Task: estimate the MACE-MPA-0 (machine-learned potential) result for ordered Cd0.5Zn0.5O (space group Cmmm).
Answer: shear modulus (Hill average) 23.65 GPa, Young's modulus (Hill average) 65.82 GPa, Poisson's ratio (Hill average) 0.392, longitudinal speed of sound in a polycrystal 4.832 km/s, transverse speed of sound in a polycrystal 2.040 km/s and elastic Debye temperature 276.5 K

Q: What does PET-OMAD-S (machine-learned potential) give for TaNbC2 (space group P-6m2)?
A: The volume is 13 Å³ per atom.